Formula & System & Functional & Remark & Result \\
\hline
InGaZnO4 in a low-density amorphous state at 4.75 g/cm³ & In atom (with a share of the trapped electrons; neighbours O at 2.10, 2.26, 2.31, 2.42 and 2.53 Å; nearest metal Zn at 2.70 Å; 2.94 Å from the defect) at interstitial H (charge -1; as a hydroxyl; nearest metals Zn at 2.5 Å, In at 2.9 Å, Ga at 3.3 Å, Ga at 3.4 Å and Zn at 3.6 Å) & r2SCAN & such values missed their lab check, which had only other elements; a learned potential made the glass; it may ionize in a larger cell; metals trap two of the electrons, and in HSE06 such forms are almost never as stable as charge +1 & indium-115 quadrupolar coupling C_Q -341 MHz; asymmetry parameter of the nuclear quadrupole interaction 0.61 \\
amorphous ternary oxide containing indium and gallium in a mole ratio of 1 to 2 & In atom (bonded to 6 O at 2.18 to 2.44 Å), undefected host, quenched structure no. 2 & LAK on r²SCAN geometries & such values missed their lab check, which had only other elements; a learned potential made the glass & indium-115 quadrupolar coupling C_Q 165 MHz \\
amorphous ternary oxide containing indium and zinc in a mole ratio of 1 to 1 & In atom (bonded to 5 O; 2.59 Å from the defect) at interstitial H (charge -1; as a hydroxyl; nearest metals In at 2.6 Å, In at 2.6 Å, Zn at 2.7 Å, In at 2.7 Å and In at 2.9 Å) & LAK on r²SCAN geometries & such values missed their lab check, which had only other elements; a learned potential made the glass; it may ionize in a larger cell; metals trap two of the electrons, and in HSE06 such forms are almost never as stable as charge +1 & indium-115 quadrupolar coupling C_Q -293 MHz \\
amorphous In-Ga-Zn oxide (In:Ga:Zn = 4:2:3) & In atom (bonded to 5 O; 3.88 Å from the defect) at interstitial H (charge -1; as a hydroxyl; nearest metals Zn at 2.5 Å, In at 2.5 Å, In at 2.5 Å, In at 2.7 Å and Zn at 2.9 Å) & r2SCAN & such values missed their lab check, which had only other elements; a learned potential made the glass; it may ionize in a larger cell; metals trap two of the electrons, and in HSE06 such forms are almost never as stable as charge +1 & indium-115 quadrupolar coupling C_Q 223 MHz; asymmetry parameter of the nuclear quadrupole interaction 0.80 \\
amorphous InGaZnO_x (In/Ga/Zn molar ratio 2/1/2) & In atom (bonded to 6 O at 2.17 to 2.38 Å), undefected host, quenched structure no. 1 & r²SCAN with semicore states & such values missed their lab check, which had only other elements; a learned potential made the glass & indium-115 quadrupolar coupling C_Q 188 MHz \\
amorphous InGaZnO_x (In/Ga/Zn molar ratio 4/1/1) & In atom (bonded to 6 O; 3.82 Å from the defect) at an O vacancy holding two H (charge 0; as two H on metals; the missing O was bonded to 2 In, 1 Ga and 1 Zn; nearest metals Ga at 2.0 Å, In at 2.4 Å, Zn at 2.4 Å, In at 2.5 Å and In at 3.2 Å) & LAK on r²SCAN geometries & such values missed their lab check, which had only other elements; a learned potential made the glass & indium-115 quadrupolar coupling C_Q 143 MHz \\
amorphous InGaZnO_x (In/Ga/Zn molar ratio 5/1/6) & In atom (with a share of the trapped electrons; neighbours O at 2.20, 2.23 and 2.25 Å; nearest metal Zn at 2.72 Å; 1.54 Å from the defect) at an O vacancy (charge 0; the missing O was bonded to 3 In and 1 Zn; nearest metals In at 1.5 Å, Zn at 1.8 Å, In at 2.3 Å, In at 2.9 Å and Zn at 3.3 Å) & HSE06 on r²SCAN geometries & such values missed their lab check, which had only other elements; a learned potential made the glass; the sign means little, as η is near 1 & indium-115 quadrupolar coupling C_Q 226 MHz; asymmetry parameter of the nuclear quadrupole interaction 0.95 \\
amorphous ternary oxide containing indium and gallium in a mole ratio of 3 to 1 & In atom (bonded to 6 O; 3.57 Å from the defect) at interstitial H (charge -1; as H on metal; nearest metals In at 1.9 Å, In at 2.0 Å, Ga at 3.0 Å, In at 3.1 Å and In at 3.4 Å) & HSE06 on r²SCAN geometries & such values missed their lab check, which had only other elements; a learned potential made the glass; usually not the lowest form at this charge; includes a lasting rearrangement of the glass & indium-115 quadrupolar coupling C_Q -268 MHz \\
amorphous InGaZnO_x (In/Ga/Zn molar ratio 10/1/1) & In atom (bonded to 5 O; 2.92 Å from the defect) at an O vacancy holding one H (charge +1; as H on metal; the missing O was bonded to 3 In; nearest metals In at 2.1 Å, In at 2.3 Å, In at 2.4 Å, In at 2.9 Å and Zn at 3.2 Å) & HSE06 on r²SCAN geometries & such values missed their lab check, which had only other elements; a learned potential made the glass & indium-115 quadrupolar coupling C_Q -205 MHz \\
amorphous In-Ga-Zn oxide (In:Ga:Zn = 5:1:3) & In atom (bonded to 5 O at 2.07 to 2.17 Å), defect-free, quenched sample 1 & r²SCAN with semicore states & such values missed their lab check, which had only other elements; a learned potential made the glass & indium-115 quadrupolar coupling C_Q 254 MHz \\
amorphous form of In2O3 & In atom (bonded to 6 O at 2.09 to 2.35 Å) (the higher in coupling of 2 such), undefected host, quenched structure no. 1 & r²SCAN with semicore states & such values missed their lab check, which had only other elements; a learned potential made the glass & indium-115 quadrupolar coupling C_Q 255 MHz \\
amorphous ternary oxide containing indium and zinc in a mole ratio of 5 to 1 & In atom (bonded to 5 O at 2.12 to 2.28 Å), undefected host, quenched structure no. 1 & r2SCAN & such values missed their lab check, which had only other elements; a learned potential made the glass; the sign means little, as η is near 1 & indium-115 quadrupolar coupling C_Q -186 MHz; asymmetry parameter of the nuclear quadrupole interaction 0.94 \\
amorphous InGaZnO_x (In/Ga/Zn molar ratio 3/1/1) & In atom (bonded to 5 O; 3.46 Å from the defect) at an O vacancy (charge +2; the missing O was bonded to 2 In and 1 Zn; nearest metals In at 2.6 Å, In at 2.6 Å, Zn at 2.9 Å, Ga at 3.1 Å and In at 3.5 Å) & LAK on r²SCAN geometries & such values missed their lab check, which had only other elements; a learned potential made the glass; includes a lasting rearrangement of the glass & indium-115 quadrupolar coupling C_Q 211 MHz \\
amorphous ternary oxide containing indium and gallium in a mole ratio of 1 to 1 & In atom (bonded to 5 O at 2.04 to 2.16 Å) (the lower in coupling of 2 such), undefected host, quenched structure no. 4 & LAK on r²SCAN geometries & such values missed their lab check, which had only other elements; a learned potential made the glass; the sign means little, as η is near 1 & indium-115 quadrupolar coupling C_Q -176 MHz \\
amorphous ternary oxide containing indium and gallium in a mole ratio of 2 to 1 & In atom (bonded to 6 O; 3.47 Å from the defect) at interstitial H (charge +1; as a hydroxyl; nearest metals Ga at 2.5 Å, Ga at 2.6 Å, Ga at 2.6 Å, In at 2.8 Å and In at 2.9 Å) & r2SCAN & such values missed their lab check, which had only other elements; a learned potential made the glass & indium-115 quadrupolar coupling C_Q 230 MHz; asymmetry parameter of the nuclear quadrupole interaction 0.73 \\
amorphous In-Ga-Zn oxide (In:Ga:Zn = 2:2:1) & In atom (bonded to 5 O; 3.23 Å from the defect) at interstitial H (charge -1; as a hydroxyl; nearest metals In at 2.6 Å, In at 2.6 Å, In at 2.8 Å, Zn at 3.1 Å and In at 3.2 Å) & HSE06 on r²SCAN geometries & such values missed their lab check, which had only other elements; a learned potential made the glass; metals trap two of the electrons, and in HSE06 such forms are almost never as stable as charge +1; includes a lasting rearrangement of the glass & indium-115 quadrupolar coupling C_Q -221 MHz \\
amorphous InGaZnO_x (In/Ga/Zn molar ratio 1/2/1) & In atom (bonded to 5 O; 3.47 Å from the defect) at interstitial H (charge -1; as a hydroxyl; nearest metals In at 2.6 Å, Ga at 2.6 Å, In at 2.6 Å, Ga at 2.9 Å and Ga at 3.3 Å) & HSE06 on r²SCAN geometries & such values missed their lab check, which had only other elements; a learned potential made the glass; metals trap two of the electrons, and in HSE06 such forms are almost never as stable as charge +1; includes a lasting rearrangement of the glass; the sign means little, as η is near 1 & indium-115 quadrupolar coupling C_Q -220 MHz \\
amorphous ternary oxide containing indium and zinc in a mole ratio of 1 to 3 & In atom (bonded to 5 O at 2.07 to 2.20 Å), undefected host, quenched structure no. 1 & r2SCAN & such values missed their lab check, which had only other elements; a learned potential made the glass & indium-115 quadrupolar coupling C_Q 179 MHz; asymmetry parameter of the nuclear quadrupole interaction 0.87 \\
amorphous ternary oxide containing indium and zinc in a mole ratio of 1 to 2 & In atom (bonded to 5 O; 2.23 Å from the defect) at an O vacancy (charge +2; the missing O was bonded to 2 In and 2 Zn; nearest metals In at 2.2 Å, Zn at 2.3 Å, Zn at 2.4 Å, In at 2.6 Å and Zn at 3.4 Å) & HSE06 on r²SCAN geometries & such values missed their lab check, which had only other elements; a learned potential made the glass; includes a lasting rearrangement of the glass & indium-115 quadrupolar coupling C_Q -199 MHz \\
amorphous In-Ga-Zn oxide (In:Ga:Zn = 2:1:1) & In atom (bonded to 5 O; 2.25 Å from the defect) at an O vacancy (charge +2; the missing O was bonded to 2 In and 1 Ga; nearest metals In at 2.3 Å, Ga at 2.4 Å, In at 2.4 Å, In at 2.7 Å and Ga at 3.5 Å) & LAK on r²SCAN geometries & such values missed their lab check, which had only other elements; a learned potential made the glass; includes a lasting rearrangement of the glass & indium-115 quadrupolar coupling C_Q 172 MHz \\
amorphous In-Ga-Zn oxide (In:Ga:Zn = 1:3:2) & In atom (bonded to 5 O; to 6 O without the defect; 2.38 Å from the defect) at an O vacancy (charge +2; the missing O was bonded to 2 In and 1 Ga; nearest metals Ga at 2.0 Å, Ga at 2.4 Å, In at 2.4 Å, In at 3.0 Å and Ga at 3.0 Å) & r2SCAN & such values missed their lab check, which had only other elements; a learned potential made the glass; includes a lasting rearrangement of the glass & indium-115 quadrupolar coupling C_Q -131 MHz; asymmetry parameter of the nuclear quadrupole interaction 0.85 \\
amorphous InGaZnO_x (In/Ga/Zn molar ratio 1/1/2) & In atom (bonded to 5 O; 2.76 Å from the defect) at interstitial H (charge +1; as a hydroxyl; nearest metals Zn at 2.5 Å, Zn at 2.6 Å, In at 2.8 Å, Zn at 2.8 Å and Zn at 2.9 Å) & LAK on r²SCAN geometries & such values missed their lab check, which had only other elements; a learned potential made the glass & indium-115 quadrupolar coupling C_Q -269 MHz \\